Q: What does r2SCAN+rVV10 give for triclinic K1 Mo2 Na1 O12 V2 (space group P1, No. 1)?
A: The ρ_calc is 3.97 g cm⁻³ and the crystal binding energy relative to isolated atoms is 5.52 eV atom⁻¹.